K3Pm3ThSe8 in R-3m by r2SCAN+rVV10 → heat of formation -2.02 eV atom⁻¹
orthorhombic WMoCr in Amm2 by DFT-r2SCAN → minimum molybdenum–chromium bond distance d_min 2.59 Å, minimum tungsten–chromium bond distance d_min 2.59 Å, minimum tungsten–molybdenum bond distance d_min 2.66 Å
KMoOCl4 in P21/c by DFT-HSE06 → computed energy gap 2.96 eV
tetragonal VCo4Ga5 in P4/mmm by DFT-r2SCAN → minimum cobalt–gallium bond distance d_min 2.46 Å, minimum vanadium–gallium bond distance d_min 2.75 Å
triclinic C12H22O4 in P-1 by r2SCAN+rVV10 → volume 7.6 A^3/atom
monoclinic PbBAsS4 in P2_1 by r2SCAN+rVV10 → V_zz(As) -15.0 ×10²¹ V/m², η of the EFG at As 0.14, abs(C_Q) for As 113 MHz, highest nuclear quadrupole resonance frequency of arsenic 56.7 MHz
tetragonal Sc5FeCu4 in P4/mmm by DFT-r2SCAN → N_3d(E_F) of Sc in states/(eV·Sc atom) 0.79, N_3d(E_F) of Fe in states/(eV·Fe atom) 1.57, N_3d(E_F) of Cu in states/(eV·Cu atom) 0.11
orthorhombic Ba11GaSb9 in Iba2 by r2SCAN+rVV10 → avg. Bader charge (Ba) 1.26 e, avg. Bader charge (Ga) 0.09 e, avg. Bader charge (Sb) -1.55 e
Mg3PtAg2 in P-3m1 by DFT-r2SCAN → maximum ρλ over the transport axes 11.0 ×10⁻¹⁶ Ω m²
cubic MnAuZn2 in Fm-3m by DFT-r2SCAN → μ_0M_s 0.80 T, degree of spin polarisation at the Fermi energy -16 %
rhombohedral Sc2BiSe in R-3m by DFT-r2SCAN → V_zz(Sc) -0.10 ×10²¹ V/m², η of the EFG at Sc 0.00, abs(C_Q) for Sc 0.518 MHz, highest nuclear quadrupole resonance frequency of scandium 0.111 MHz, V_zz(Bi) -3.93 ×10²¹ V/m², η of the EFG at Bi 0.00
trigonal BaMgIn2Ga2 in P-3m1 by DFT-r2SCAN (remark: elastically unstable) → single-crystal elastic constant C11 47.5 GPa, single-crystal elastic constant C12 43.7 GPa, single-crystal elastic constant C13 23.8 GPa, single-crystal elastic constant C33 66.2 GPa, single-crystal elastic constant C44 18.2 GPa, single-crystal elastic constant C14 8.5 GPa
orthorhombic PaNp2S6 in Immm by DFT-r2SCAN → N_6d(E_F) of Pa in states/(eV·Pa atom) 0.050, N_5f(E_F) of Pa in states/(eV·Pa atom) 0.33, N_6d(E_F) of Np in states/(eV·Np atom) 0.035, N_5f(E_F) of Np in states/(eV·Np atom) 1.68, N_3p(E_F) of S in states/(eV·S atom) 0.066
trigonal FeIrBr6 in P-31c by r2SCAN+U+rVV10 → Bader volume averaged over Fe sites 10.4 Å³, Bader volume averaged over Ir sites 16.2 Å³, Bader volume averaged over Br sites 31.0 Å³
CuInS2 in P3m1 by DFT-r2SCAN → L* value 60, a* coordinate in CIELAB color space -2, b* coordinate in CIELAB colour space -1, C* (CIELAB color) 2
Ba3Sr2As3 in P63/mcm by r2SCAN+rVV10 → number of electrons in occupied 5p states per Ba atom 6.0, occupied Ba 5p band centre relative to the VBM -13.85 eV, number of electrons in occupied 4s states per As atom 1.8, occupied As 4s band centre relative to the VBM -9.77 eV, number of electrons in occupied 4p states per As atom 4.9, occupied As 4p band centre relative to the VBM -1.83 eV
orthorhombic HfZr2Ir2PdAl3 in Amm2 by DFT-r2SCAN → Fermi-level DOS including spin-orbit effects 0.44 per eV per atom
orthorhombic BaAgScSeS2 in Cmcm by r2SCAN shifted to the HSE06 gap → n_a(589 nm) 2.95, refractive index n_b at 589 nm 2.70, c-axis refractive index at 589 nm 2.91
orthorhombic MnPd2Cu5 in Pbam by DFT-r2SCAN → maximum integrated spin magnetization within an atomic sphere 4.03 μ_B, average spin splitting within 1 eV below the valence band maximum 0.037 eV, avg. spin splitting (CBM to CBM + 1 eV) 0.077 eV, altermagnetic stabilisation energy, min E_other − min E_AM 13 meV per magnetic atom
monoclinic Sr2Co2O5 in Pm by r2SCAN+U → Bader volume averaged over Sr sites 15.8 Å³, Bader volume averaged over Co sites 9.4 Å³, Bader volume averaged over O sites 13.8 Å³
TlCrH2Cl8 in P-1 by r2SCAN+U+rVV10 → avg. Bader charge (Tl) 1.39 e, avg. Bader charge (Cr) 1.66 e, avg. Bader charge (H) 0.42 e, avg. Bader charge (Cl) -0.49 e
tetragonal NbNiIr2 in P4/mmm by DFT-r2SCAN → number of electrons in occupied 4d states per Nb atom 4.2, E_F-referenced center of mass of the occupied Nb 4d partial DOS -3.89 eV, number of electrons in occupied 3d states per Ni atom 8.7, E_F-referenced center of mass of the occupied Ni 3d partial DOS -2.30 eV, number of electrons in occupied 5d states per Ir atom 7.9, E_F-referenced center of mass of the occupied Ir 5d partial DOS -3.60 eV
monoclinic Rb3Rh2IrSe6 in C2/m by DFT-HSE06 → computed energy gap 1.75 eV
monoclinic Ag2AsS2 in Pc by DFT-r2SCAN → DOS effective mass m_d* of the conduction band 0.55 m_0, effective density of states in the conduction band at room temperature 1e+19 cm⁻³, E_CB2 − E_CB1 0.41 eV, m_h 1.3 m_0, density of states effective mass of holes 1.9 m_0, valence band effective density of states N_v at room temperature 6.3e+19 cm⁻³
orthorhombic CuCrSnS4 in Imma by DFT-r2SCAN → compression modulus 88 GPa
tetragonal La2Pt6SiB in I4mm by DFT-r2SCAN → avg. Bader charge (La) 1.72 e, avg. Bader charge (Pt) -0.90 e, avg. Bader charge (Si) 1.68 e, avg. Bader charge (B) 0.29 e
perovskite TbScO3 by DFT-r2SCAN → DOS effective mass m_d* of the conduction band 3.9 m_0, effective density of states in the conduction band at room temperature 1.9e+20 cm⁻³, E_CB2 − E_CB1 0.02 eV, m_h 1.6 m_0, density of states effective mass of holes 2.1 m_0, valence band effective density of states N_v at room temperature 7.7e+19 cm⁻³
tetragonal SrIr4SnP2 in P4/mmm by DFT-r2SCAN → g(E_F) 0.32 per eV per atom
cubic MgHfIrPd in F-43m by DFT-r2SCAN → imaginary dielectric function ε_2 (interband only) at 0.5 eV 48, imaginary dielectric function ε_2 (interband only) at 0.75 eV 48, imaginary dielectric function ε_2 (interband only) at 1 eV 37, imaginary dielectric function ε_2 (interband only) at 1.25 eV 26, imaginary dielectric function ε_2 (interband only) at 1.5 eV 12, imaginary dielectric function ε_2 (interband only) at 2 eV 7.6
hexagonal V4C2SbAs in P-6m2 by DFT-r2SCAN → N_3d(E_F) of V in states/(eV·V atom) 0.66, N_2p(E_F) of C in states/(eV·C atom) 0.052, N_5s(E_F) of Sb in states/(eV·Sb atom) 0.027, N_5p(E_F) of Sb in states/(eV·Sb atom) 0.24, N_4s(E_F) of As in states/(eV·As atom) 0.009, N_4p(E_F) of As in states/(eV·As atom) 0.11
trigonal RbTlNiCl6 in P312 by r2SCAN+U+rVV10 shifted to the HSE06 gap → direct optical absorption onset E_onset at 1 μm⁻¹ 3.80 eV, computed E_onset − E_g 0.31 eV, direct optical absorption onset E_onset at 10 μm⁻¹ 4.07 eV, direct-transition absorption coefficient α(589 nm) 0.00 per μm, ideal solar conversion efficiency of a 0.5 micron thick PV cell without phonon-assisted absorption 0.4 %
NaAg2Cl4 in Imma by r2SCAN+rVV10 → unscreened intraband plasma energy 1.97 eV, smallest eigenvalue of the unscreened plasma frequency tensor 1.47 eV, energy of the lowest-lying plasmon 1.83 eV, transparency bandwidth above the plasmon resonance 3.14 eV, fraction of incident sunlight absorbed by an opaque specimen 75 %, daylight transmittance of a 10 nm film 90 %